Simulation summary

Calculations on N at the C position (N_C) in CLaMo2Si2 in #123 (25% N doping) with BLYP yield a density of states within about 0.4 eV of the Fermi energy of 0.553 states/eV per atom.

Calculations on SnGe2Se2Te in P3m1 with HSE06 (remark: doubtful: it includes the strain energy of another functional's geometry) yield a heat of formation of -0.20 eV/atom.

Calculations on NbO4Sr2 in #139 with r2SCAN yield a heat of formation of -3.04 eV/atom.

With mBEEF, we obtain for Cr substituting for Zr in ZrSiO4 in I41/amd (1 in 6) a total spin magnetic moment of the cell of 2 μB and a maximum local spin moment of 2.247 μB.

Calculations on a neutral Hf vacancy in HfTi2C in Cmmm (36-atom cell, from the pure elements) with r2SCAN yield an E_form of 5.08 eV.

Calculations on Cr3Si-type Mo3Pt with r2SCAN yield a B_0 of 285 GPa.

Calculations on the (001) facet of KPSe5Ti in #12 (13.1 Å thick) with LDA yield an electron affinity χ of 4.72 eV.

Calculations on BeCdSe2 in Pmc21 with HSE06 yield a heat of formation of -0.79 eV/atom.

Calculations on AsGaIn2P2 in #164 with r2SCAN+rVV10 yield a density of states within about 0.4 eV of the Fermi energy of 0.424 states/eV per atom.

With SevenNet-l3i5 (machine-learned potential), we obtain for LuBiO4 in C2/c an atomic volume of 13.0 Å³ per atom.

With PBEsol, we obtain for the (110) facet of FeTi4Zn in #123 (8.3 Å thick) a surface energy per unit area of 2.16 J m⁻².

Calculations on Cu substituting for Ca in Ca3PBr3 in Pm-3m (4.76% Cu) with r2SCAN yield a total spin magnetic moment of the cell of 1 μB.

With PET-MAD-S 1.6 (machine-learned potential), we obtain for Sn at the Si position (Sn_Si) in AlCo2Si2 in #164 (1/18 substitution) a ΔE_sub of 1.65 eV.

Calculations on the (10-11) facet of N2SeZr2 in #194 (6.1 Å thick) with HISS yield a theoretical electronic band gap of 2.07 eV.

Calculations on neutral B in an interstitial position (B_i) in Ba2La4O2Sb3 in #139 (33-atom supercell) with PBEsol yield a density of states within about 0.4 eV of the Fermi energy of 0.458 states/eV per atom.

With PBEsol+SOC, we obtain for the (110) facet of Al2CrIr in #225 (4.2 Å thick) a surface energy per unit area of 2.05 J m⁻².

Calculations on a sheet of Sb2SeTe2 in P2/m (2 layers) with HSE06+D3 yield an energy of cleavage of 0.26 J m⁻².

Calculations on Nb at the W position (Nb_W) in Ta3W2 in #139 (1/10 substitution) with TM (remark: doubtful: it includes the strain energy of another functional's geometry) yield a ΔE_sub of 0.25 eV.

With r2SCAN, we obtain for the (010) facet of Bi2InSbTe6 in #44 (9.5 Å thick) (remark: doubtful: the cells may differ in a second way, such as a distortion that only some of them made, so their differences needn't come from the stated change) a vacuum work function of 4.26 eV.

Calculations on neutral antisite Cu on the In sublattice (Cu_In) (site 1 of 2) in Au12CuIn3 in #123 (32-atom supercell) with HSE06 yield a density of states within about 0.4 eV of the Fermi energy of 0.265 states/eV per atom.

With PBEsol, we obtain for the (100) surface of Mo2N in Pmmn (7.2 Å film) a density of states within about 0.2 eV of the Fermi energy of 0.659 states/eV per atom.

Calculations on Al3Ti2Zr3 in #5 with MACE-MPA-0 (machine-learned potential) yield a heat of formation of -0.31 eV/atom.

With MACE-MPA-0 (machine-learned potential), we obtain for As3CoMn3Ru2 in #38 (remark: without LO-TO splitting) a highest optical phonon frequency at Γ of 281 cm-1.

Calculations on MgYNiCu in F-43m with HSE06 (remark: doubtful: it includes the strain energy of another functional's geometry) yield a heat of formation of -0.21 eV/atom.